Calculated properties

* La2PbSnO6 in R3, neutral lanthanum-site vacancy (site 2 of 2), 40-atom cell, chemical potentials of the pure elements: r²SCAN formation enthalpy 9.64 eV
* CeTiGe(001) slab in P4/nmm, film thickness 15.5 Å: PBEsol DOS within ~0.2 eV of EF 2.439 states/eV per atom, spin polarization near the Fermi level 13.74 %, largest local magnetic moment (spin contribution) 0.673 μB
* Ru2Rh2NiAl5(110) slab in P4mm, film thickness 8.4 Å: GAM work function 4.64 eV
* SrCaSi in P31m, zinc incorporated on the silicon sublattice (next to 6 Ca and 3 Sr), 1 out of 9: PBEsol (remark: doubtful: the moment doesn't fit the electron count, so bands are partly filled on this k-mesh) net spin magnetization integrated over the cell 1.898 μB, largest local magnetic moment (spin contribution) 0.150 μB
* YRhBi2(100) slab in P4/nmm, film thickness 11.3 Å: r²SCAN work function 4.00 eV
* CuBiSF2(110) slab in Cmcm, film thickness 7.3 Å: PBEsol surface energy γ 0.26 J/m^2
* MgAgZn2(100) slab in I-4m2, film thickness 6.1 Å: r²SCAN (remark: doubtful: the cell's symmetry or starting geometry may have kept it from a lower structure) film thickness t from the outermost nuclear positions 4.615 angstrom, min. internuclear distance 2.661 angstrom
* γ-CuTi-type TiAg, tungsten incorporated on the titanium sublattice, 1 out of 16: PBEsol substitutional energy 1.13 eV
* HfPdCu(110) slab in I4mm, film thickness 7.1 Å: HISS (remark: doubtful: it includes the strain energy of another functional's geometry) surface energy γ 1.77 J/m^2
* TaFe4Au in F-43m: r²SCAN DOS within ~0.4 eV of EF 0.711 states/eV per atom, spin polarization near the Fermi level -37.04 %, largest local magnetic moment (spin contribution) 2.564 μB
* Sr2Pd3(110) slab in Cmce, film thickness 7.2 Å: HSE06 work function 3.08 eV
* ZrCoHg in P-62m: WC (remark: doubtful) largest local magnetic moment (spin contribution) 0.354 μB
* Ni2AgCuAl6 in P3m1: vdW-DF-cx (remark: doubtful: it includes the strain energy of another functional's geometry) ΔHf -0.35 eV atom⁻¹
* In3Ga2Sb5 in I-4m2: PBEsol ΔHf -0.08 eV atom⁻¹
* W3MoS6Te2 in P3m1, neutral sulfur-site vacancy (site 4 of 6), 36-atom simulation cell: rVV10 calculated widest band gap in the vicinity of the Fermi level 0.248 eV, calculated energy gap between occupied and unoccupied states 0.000 eV
* Cs4SrCaMg2Bi4 in I-42m: PBEsol+D3 mh* (harmonic average over directions) 0.733 mₑ
* 1T-Li2NiO2(0001) slab, film thickness 14.8 Å: HSE12s calculated band-gap energy 3.54 eV
* Be2CdZn2Se5 in R3m, neutral selenium-site vacancy (next to 1 Be and 3 Zn), 40-atom simulation cell: DSH calculated widest band gap in the vicinity of the Fermi level 2.217 eV, calculated energy gap between occupied and unoccupied states 2.217 eV
* Na2Li2ZrS3O in Cm: r²SCAN mh* (harmonic average over directions) 0.805 mₑ
* wurtz-stannite Ag2CdSiS4, bismuth incorporated on the sulfur sublattice (site 1 of 3), 1 out of 16: MACE-MPA-0+D3(BJ) (machine-learned potential) substitutional energy 2.33 eV
* PdIn in P6/mmm: HSE06 DOS within ~0.4 eV of EF 0.346 states/eV per atom
* Hf3S4Te2 in C2/m, nanosheet, number of layers: 2: SG4 DOS within ~0.2 eV of EF 0.158 states/eV per atom
* LiSr2RuO6 in Fm-3m: r²SCAN cell parameter a 7.794 angstrom
* In2Ga6As2Bi3Sb3 in C2: BLYP (remark: doubtful: it includes the strain energy of another functional's geometry) mixing energy relative to InGa3AsSb3 and InGa3AsBi3 in the Pmm2 structure 4.127 meV atom⁻¹
* B4PAsSb2 in R3m, (11-20) surface, 8.7 Å film: PBEsol valence band maximum below the vacuum level 4.94 eV
* ScIr2NiB in P4/mmm, neutral nickel-on-scandium antisite defect, 30-atom simulation cell: r²SCAN+rVV10 DOS within ~0.4 eV of EF 0.464 states/eV per atom, spin polarization near the Fermi level -16.49 %, net spin magnetization integrated over the cell 2.527 μB, largest local magnetic moment (spin contribution) 1.441 μB
* TaNbNi in Fddd, (010) surface, 4.2 Å film: MVS DOS within ~0.2 eV of EF 1.359 states/eV per atom
* Ba2CaRuO6 in Fm-3m: WC (remark: not the ground state) average volume per atom 14.3 Å³ per atom
* Ti3Cu2Al in P4/mmm: TM DOS within ~0.4 eV of EF 1.058 states/eV per atom
* α′-Ag3In in Pm-3m, Li substituting for In, 1 in 8: vdW-DF3-opt2 (remark: doubtful: it includes the strain energy of another functional's geometry) substitutional energy -0.69 eV
* W2TiMoTe8 in P1, aluminum incorporated on the molybdenum sublattice, 1 out of 4: rev-vdW-DF2 DOS within ~0.4 eV of EF 0.441 states/eV per atom
* LaRhSb2 in C2/m, palladium incorporated on the rhodium sublattice, 1 out of 8: SevenNet-l3i5 (machine-learned potential) substitutional energy 0.02 eV